According to r2SCAN, an O vacancy near the interface of amorphous Al2O3 on amorphous SiO2 (4.7 Å into the amorphous SiO2 from interface 1, at a site bonded to 2 Si) (remark: one site in one model; the same calculation in HSE06 missed its lab check) has a +2/0 CTL referenced to the VBM of amorphous Al2O3 of 1.33 eV.